DFT-r2SCAN predicts that magnesium zinc oxide (MgZn4O5) [Immm, #71] has a calculated band gap of 1.95 eV. In experiments on Zn0.8Mg0.2O (alloy, wurtzite, P63mc), the optical gap is 3.75 eV (film, 300 K, nominal composition, Mg fraction 0.1725 by EDX, Tauc plot of absorption).
DFT-PBEsol gives BaMnCO3F2 [P6_3/m, #176] (spin-unpolarized) an energy relative to the FM-initialized state of 2660 meV per Mn atom.